Simulation summary

When an O atom (bonded to 1 Ga and 2 Zn at 1.81 to 2.01 Å) in amorphous gallium zinc oxide with an atomic Ga:Zn ratio of 2:1 (non-defective cell, melt-quench realization 4) is calculated with r²SCAN with semicore states (remark: such values missed their lab check; a learned potential made the glass), the quadrupole coupling C_Q of ¹⁷O is 5.44 MHz.